First-principles data

r2SCAN+rVV10 predicts that tetragonal Ag<sub>4</sub>Sr [I4/mmm, no. 139] has an energy of formation of -0.10 eV per atom.

LAK predicts that trigonal F<sub>3</sub>FrK<sub>2</sub> [P-3m1, no. 164] has a volume of 21.7 Å³ per atom.

HSE predicts that BaMgZnSe3 [Cmcm] has a computed band gap of 2.80 eV.

GGA-PBEsol predicts that rhombohedral BaLa<sub>2</sub>O<sub>6</sub>Sn [R3, no. 146] (-3% uniaxial strain along [0001]) has a lowest optical phonon at the zone centre (negative if imaginary) of 89.48 cm⁻¹, a mean electronic relative permittivity of 4.473, a long-wavelength refractive index (mean over directions) of 2.115 and a birefringence (extraordinary less ordinary index) of -0.084.

GGA-PBEsol predicts that hexagonal OS<sub>3</sub>Zn<sub>4</sub> [P6<sub>3</sub>mc, no. 186] has a mean lattice thermal conductivity at 300 K of 20.58 W/(m K), a lattice thermal conductivity across the c axis at 300 K of 19.49 W/(m K), a lattice thermal conductivity along the c axis at 300 K of 22.76 W/(m K) and a mean lattice thermal conductivity at 300 K with a single isotope of each element of 21.68 W/(m K).

r²SCAN gives rhombohedral Al<sub>2</sub>AsIn<sub>3</sub>Sb<sub>4</sub> [R3m, no. 160] (at 3 GPa) a volume of 29.8 Å³ per atom.

optB88-vdW predicts that tetragonal CsRb<sub>2</sub>Se<sub>4</sub>Ta [I-42m, no. 121] has a computed smallest direct gap of 2.017 eV.

BEEF-vdW predicts that KFrI2 [R-3m, No. 166] has a bulk modulus of 9 GPa.

SevenNet-0+D3(BJ) (machine-learned potential) gives trigonal Ba<sub>2</sub>F<sub>6</sub>Zn [P-3m1, no. 164] a lowest optical phonon at the zone centre (negative if imaginary) of -64.48 cm⁻¹.

GAM gives tetragonal Ag<sub>3</sub>Y<sub>2</sub> [I4/mmm, no. 139] a lowest optical phonon at the zone centre (negative if imaginary) of 82.03 cm⁻¹.

r²SCAN predicts that CaAg3Ga2 [Cmmm] (remark: without LO-TO splitting) has a top optical phonon of 223 cm⁻¹.

BEEF-vdW predicts that monoclinic InLuSe<sub>2</sub> [Cm, no. 8] (remark: doubtful) has a mean electron mass of 0.47 electron masses.